- CH3 adsorbed on Si(100)-(2×1) with one OH and one H per dimer, all OH on the same side of the row, coverage 0.85 per nm², reacted: CH4 (with H from the surface, unbound): r2SCAN+rVV10 (remark: not checked against measurements; other products may be lower) energy of reactive adsorption from the gas phase, negative for exothermic adsorption -1.35 eV
- hexafluoroacetylacetone (enol) adsorbed on dried amorphous SiO2, with strained, exposed Si and 1.4 free OH per nm², coverage 0.69 per nm², reacted: split into C5HO2F6 (on Si) and H (on O), 1 O-H bond opened: r2SCAN+rVV10 (remark: this method missed its lab check; one small patch, and a learned potential made the glass; the surface is metastable, as it has a lower form; other products may be lower) energy of reactive adsorption from the gas phase, negative for exothermic adsorption -2.64 eV